{"formula": "amorphous SiO2 with 4.1 OH per nm²", "case": "inhibitor layer of aniline (bound by aniline + OH* → C6H6N* + H2O), 1.45 nm² cell", "xc": "rev-vdW-DF2//r2SCAN+rVV10", "remark": "r2SCAN+rVV10 missed its lab check on layers' densities and losses; one patch of a glass that a learned potential made; the full layer is unfavourable at 200 °C and 100 Pa; the slab has a lower form; this layer may not form", "areal density at saturation (limit: no sites left, or further molecules bound more than 0.5 eV less strongly than the first) [molecules per nm²]": 3.4}